crystal; symmetry; system; theory; strain normal to the (001) plane [%]
Nb₂Cr₂CN; P4mm; -2.25% biaxial strain parallel to (001); r²SCAN; 1.416